Nb5S4 (space group I4/m) was studied in vdW-DF, where its density of states within about 0.2 eV of the Fermi level equals 0.550 states/eV per atom.